First-principles data

Ba$_2$ZrS$_2$Te$_2$ in I4/mmm, -1.5% strain applied along the [001] axis / HSE / lattice constant a 5.037 Å / lattice constant c 17.21 Å / density 5.211 g/cm³ / mean distance to the nearest neighbour 2.873 Å / shortest distance from Te to its first shell of neighbours 2.900 Å / longest distance from Te to its first shell of neighbours 2.900 Å
LiAg$_2$NiO$_3$ in P1 / PBE+U / lattice constant a 4.279 Å / lattice constant b 9.350 Å / lattice constant c 9.397 Å
HfAgSi2 in P4/nmm / GGA-PBEsol / calculated band gap 0.00 eV
ordered Zn$_{0.2}$Hg$_{0.8}$Se$_{0.4}$Te$_{0.6}$ in I$\bar{4}$m2, (001)-plane biaxial strain: +1%, cell clamped out of plane / GGA-PBEsol / energy relative to the unstrained cell 1.795 meV/atom / mean in-plane stress, positive in tension 0.952 GPa
ScPtCuTl in F$\bar{4}$3m / DFT-LDA / density of states within about 0.2 eV of the Fermi level 0.503 states/eV per atom / mean Fermi velocity 5.738 10⁵ m/s
MoRu$_5$Si$_4$ in P4/mmm / MS-B86bl / volume 12.8 Å³/atom
Fe$_3$Pt$_4$Cu in P4/mmm / SevenNet-l3i5 (machine-learned potential) / volume 14.0 Å³/atom
Ba3Al2In4 in C2/m / HSE / density of states within about 0.2 eV of the Fermi level 0.384 states/eV per atom
Fe$_4$IrMnSi$_2$ in P$\bar{4}$m2 / r²SCAN (remark: doubtful) / orbital moment of the most magnetic element 0.038 μB
delafossite PdCoO$_2$, +2% strain applied along the [0001] axis / MACE-MPA-0 (machine-learned potential) / volume 11.1 Å³/atom
Ca2AgAuAs2 in P-6m2 / r²SCAN / volume 22.4 Å³/atom
Fe$_2$Sb$_3$ in R$\bar{3}$c / r²SCAN / density of states within about 0.2 eV of the Fermi level 0.674 states/eV per atom / spin polarisation near the Fermi level -27.13 % / largest spin moment on one atom 2.457 μB